Calculated properties

compound & symmetry & case & functional & remark & result & observed \\
\hline
Li2CdGeSe2Te2 & C2 & - & r2SCAN & - & formation energy per atom -0.74 eV per atom & - \\
Bi2SO6 & C2/c & - & RS-DDH & - & calculated direct gap E$_g$,dir 4.755 eV & - \\
NbPd2Cu & P4/mmm & - & r2SCAN & - & mean atomic volume 14.9 Å^3/atom & - \\
In4GaP5 & I-4 & -3% uniaxial strain along [100] & PBEsol & - & mean atomic volume 24.0 Å^3/atom & - \\
InN & F-43m & -0.8% biaxial strain in the (001) plane & AM05 & - & calculated bandgap energy 0.00 eV & unstrained InN (zincblende, F-43m): band gap = 0.61 eV (direct) \\
CdPb2SSe2 & Cmc21 & - & r2SCAN & - & average electron effective mass 0.26 m_e & - \\
vanadium tungsten nitride (VWN$_2$) & No. 189 & - & r2SCAN & - & D(E) averaged from about 0.4 eV below to about 0.4 eV above E$_F$ 0.495 states/eV per atom; arithmetic mean of the Voigt and Reuss shear moduli 248.5 GPa; Young's modulus E in the Hill approximation 612.8 GPa; highest zone-center phonon frequency of the computed cell 690.7 cm⁻¹; Poisson's ratio (Hill) 0.233; longitudinal wave velocity of the polycrystalline aggregate 7.848 km/s & - \\
Bi$_4$Rh$_4$S$_3$Se & No. 146 & - & AM05 & doubtful: it includes the strain energy of another functional's geometry & mixing enthalpy with respect to P213 RhBiSe and P213 RhBiS 6.890 meV atom⁻¹ & - \\
TiPdAg2 & Pmmn & - & SCAN & - & D(E) averaged from about 0.2 eV below to about 0.2 eV above E$_F$ 0.636 states/eV per atom & - \\
strontium lutetium silver selenide (SrLuAgSe$_3$) & No. 63 & - & HSE06 & - & mean atomic volume 25.2 Å^3/atom & - \\
GeMg$_2$O$_6$Sn & No. 12 & - & r2SCAN & - & average electron effective mass 0.29 m_e & - \\
V3Mo2 & I4/mmm & - & HSE06 & - & calculated bandgap energy 0.00 eV & - \\
Cr3Si & Fm-3m & - & optB88-vdW & doubtful & frequency of the lowest Γ-point optical mode (negative values denote imaginary frequencies) 169.8 cm⁻¹ & - \\
LiZnAs & P63mc & - & PET-OMAD-S (machine-learned potential) & - & bulk modulus B 60 GPa & - \\
LuOF & R-3m & - & PBE0-1/3 & - & mean atomic volume 12.4 Å^3/atom & - \\
Hf2Rh6C & Fm-3m & - & PBEsol & without LO-TO splitting & highest optical phonon frequency at Γ 593 cm⁻¹ & - \\